| Formula | Symmetry | Functional | Result |
|---|---|---|---|
| Y₃MgAl₂ | P4/mmm, no. 123 | DFT-r2SCAN | Al NQCC (absolute value) 2.19 MHz; highest Al NQR frequency 0.657 MHz |
| BaGdAuS₃ | Cmcm, no. 63 | DFT-r2SCAN | Gd NQCC (absolute value) 186 MHz; highest Gd NQR frequency 93.4 MHz |
| ScHf4N4 | I4/m | DFT-r2SCAN | Hf NQCC (absolute value) 361 MHz; highest Hf NQR frequency 76.7 MHz; zz component of the N electric-field-gradient tensor in its principal axis system 0.41 ×10²¹ V/m²; electric field gradient asymmetry η at the nitrogen nucleus 0.85; N NQCC (absolute value) 0.204 MHz; highest N NQR frequency 0.196 MHz |
| Y₅MgAl₃ | P6₃/mcm, no. 193 | DFT-r2SCAN | Al NQCC (absolute value) 4.28 MHz; highest Al NQR frequency 1.25 MHz |
| SrHAsO₄·H₂O | Pbca, no. 61 | DFT-r2SCAN | As NQCC (absolute value) 78.9 MHz; highest As NQR frequency 39.4 MHz |
| C₁₅H₈BrCl₂FO | Pc, no. 7 | r2SCAN+rVV10 | Br NQCC (absolute value) 578 MHz; highest Br NQR frequency 290 MHz; zz component of the F electric-field-gradient tensor in its principal axis system 27.9 ×10²¹ V/m²; electric field gradient asymmetry η at the fluorine nucleus 0.19 |
| La₂ScMg₆ | P6/mmm, no. 191 | DFT-r2SCAN | Sc NQCC (absolute value) 18.1 MHz; highest Sc NQR frequency 3.88 MHz; zz component of the Mg electric-field-gradient tensor in its principal axis system 0.91 ×10²¹ V/m²; electric field gradient asymmetry η at the magnesium nucleus 0.22; Mg NQCC (absolute value) 4.39 MHz; highest Mg NQR frequency 1.30 MHz |
| NiMnIO6 | C2/c | r2SCAN+U | Mn NQCC (absolute value) 31.2 MHz; highest Mn NQR frequency 8.89 MHz; zz component of the I electric-field-gradient tensor in its principal axis system -9.70 ×10²¹ V/m²; electric field gradient asymmetry η at the iodine nucleus 0.02; I NQCC (absolute value) 161 MHz; highest I NQR frequency 48.4 MHz |
| Sr₂GeAsN | P2₁/m, no. 11 | DFT-r2SCAN | As NQCC (absolute value) 103 MHz; highest As NQR frequency 54.6 MHz; zz component of the N electric-field-gradient tensor in its principal axis system 2.84 ×10²¹ V/m²; electric field gradient asymmetry η at the nitrogen nucleus 0.26; N NQCC (absolute value) 1.41 MHz; highest N NQR frequency 1.14 MHz |
| Ba₂UVO₆ | R3̄m, no. 166 | r2SCAN+U | V NQCC (absolute value) 9.78 MHz; highest V NQR frequency 2.10 MHz; zz component of the O electric-field-gradient tensor in its principal axis system 1.35 ×10²¹ V/m²; electric field gradient asymmetry η at the oxygen nucleus 0.64; O NQCC (absolute value) 0.834 MHz; highest O NQR frequency 0.234 MHz |
| GeTaS₂ | P6₃/mmc, no. 194 | DFT-r2SCAN | Ta NQCC (absolute value) 766 MHz; highest Ta NQR frequency 164 MHz; zz component of the S electric-field-gradient tensor in its principal axis system 2.48 ×10²¹ V/m²; electric field gradient asymmetry η at the sulfur nucleus 0.00; S NQCC (absolute value) 4.16 MHz; highest S NQR frequency 2.08 MHz |
| Na₂TiSi₄O₁₁·2H₂O | P42₁2, no. 90 | DFT-r2SCAN | Ti NQCC (absolute value) 15.0 MHz; highest Ti NQR frequency 3.22 MHz; zz component of the H electric-field-gradient tensor in its principal axis system 3.62 ×10²¹ V/m²; electric field gradient asymmetry η at the hydrogen nucleus 0.12; H NQCC (absolute value) 0.251 MHz; highest H NQR frequency 0.195 MHz |
| Ca₂Ir₄GaP₃ | P4̄m2, no. 115 | DFT-r2SCAN | Ga NQCC (absolute value) 22.1 MHz; highest Ga NQR frequency 11.0 MHz |
| SrNiReO₆ | C2, no. 5 | r2SCAN+U | Ni NQCC (absolute value) 8.04 MHz; highest Ni NQR frequency 4.11 MHz; zz component of the Re electric-field-gradient tensor in its principal axis system -14.1 ×10²¹ V/m²; electric field gradient asymmetry η at the rhenium nucleus 0.23; Re NQCC (absolute value) 660 MHz; highest Re NQR frequency 196 MHz |
| LiCa2NpN4 | I4/mmm | DFT-r2SCAN | Ca NQCC (absolute value) 0.025 MHz; highest Ca NQR frequency 0.005 MHz |
| Hf₆CrAs₂ | P6̄2m, no. 189 | DFT-r2SCAN | As NQCC (absolute value) 9.26 MHz; highest As NQR frequency 4.64 MHz |
| MgPt₂Cu | P4/mmm, no. 123 | DFT-r2SCAN | Cu NQCC (absolute value) 9.05 MHz; highest Cu NQR frequency 4.52 MHz |
| Cu2Au6Zn | P42/mnm | DFT-r2SCAN | Zn NQCC (absolute value) 5.39 MHz; highest Zn NQR frequency 1.53 MHz |
| SrCa₂Ir | Pnma, no. 62 | DFT-r2SCAN | Ca NQCC (absolute value) 3.14 MHz; highest Ca NQR frequency 0.665 MHz |
| CsK₂Pb₂Br₇ | Imm2, no. 44 | r2SCAN+rVV10 | K NQCC (absolute value) 1.85 MHz; highest K NQR frequency 0.929 MHz; zz component of the Pb electric-field-gradient tensor in its principal axis system -8.60 ×10²¹ V/m²; electric field gradient asymmetry η at the lead nucleus 0.51 |
| NaLiTeSe₃ | P2₁/m, no. 11 | r2SCAN+rVV10 | Li NQCC (absolute value) 0.039 MHz; highest Li NQR frequency 0.020 MHz; zz component of the Te electric-field-gradient tensor in its principal axis system 1.63 ×10²¹ V/m²; electric field gradient asymmetry η at the tellurium nucleus 1 |
| BiInTeS₂ | P2₁/m, no. 11 | r2SCAN+rVV10 | In NQCC (absolute value) 251 MHz; highest In NQR frequency 41.6 MHz; zz component of the Te electric-field-gradient tensor in its principal axis system 25.8 ×10²¹ V/m²; electric field gradient asymmetry η at the tellurium nucleus 0.91 |
| Bi6ZnO8(SO4)2 | C2 | DFT-r2SCAN | S NQCC (absolute value) 3.25 MHz; highest S NQR frequency 1.76 MHz |
| ZrOF2 | Pca21 | r2SCAN+rVV10 | O NQCC (absolute value) 2.13 MHz; highest O NQR frequency 0.631 MHz |
| Rb₂NaGaO₃ | C2/m, no. 12 | DFT-r2SCAN | Ga NQCC (absolute value) 35.8 MHz; highest Ga NQR frequency 18.1 MHz |
| LaUO₂I₂ | P4mm, no. 99 | r2SCAN+rVV10 | O NQCC (absolute value) 0.522 MHz; highest O NQR frequency 0.156 MHz |
| CsZnAlF6 | Imma | DFT-r2SCAN | Zn NQCC (absolute value) 10.3 MHz; highest Zn NQR frequency 3.06 MHz; zz component of the Al electric-field-gradient tensor in its principal axis system 1.43 ×10²¹ V/m²; electric field gradient asymmetry η at the aluminum nucleus 0.03; Al NQCC (absolute value) 5.05 MHz; highest Al NQR frequency 1.52 MHz |
| CaVSi₂O₆ | C2/c, no. 15 | r2SCAN+U | V NQCC (absolute value) 0.903 MHz; highest V NQR frequency 0.187 MHz; zz component of the Si electric-field-gradient tensor in its principal axis system -4.54 ×10²¹ V/m²; electric field gradient asymmetry η at the silicon nucleus 0.50 |
| HfZrTiNi₂Pd₂As₄ | Pm, no. 6 | DFT-r2SCAN | Zr NQCC (absolute value) 17.8 MHz; highest Zr NQR frequency 5.29 MHz; zz component of the Ti electric-field-gradient tensor in its principal axis system 3.17 ×10²¹ V/m²; electric field gradient asymmetry η at the titanium nucleus 0.72; Ti NQCC (absolute value) 18.9 MHz; highest Ti NQR frequency 3.84 MHz |
| LiInAs₂O₇ | C2, no. 5 | DFT-r2SCAN | In NQCC (absolute value) 56.1 MHz; highest In NQR frequency 9.27 MHz; zz component of the As electric-field-gradient tensor in its principal axis system 13.2 ×10²¹ V/m²; electric field gradient asymmetry η at the arsenic nucleus 0.08; As NQCC (absolute value) 99.4 MHz; highest As NQR frequency 49.7 MHz |
| GdTa6Cl18 | R-3 | r2SCAN+rVV10 | Ta NQCC (absolute value) 1250 MHz; highest Ta NQR frequency 268 MHz |
| Ba2ZnSi2O7 | C2/c | DFT-r2SCAN | Zn NQCC (absolute value) 10.9 MHz; highest Zn NQR frequency 3.07 MHz; zz component of the Si electric-field-gradient tensor in its principal axis system 3.52 ×10²¹ V/m²; electric field gradient asymmetry η at the silicon nucleus 0.63 |